With PBEsol, we obtain for V3Mo2 (space group R-3m) a resistivity ρ at 300 K of 11.6 μΩ cm.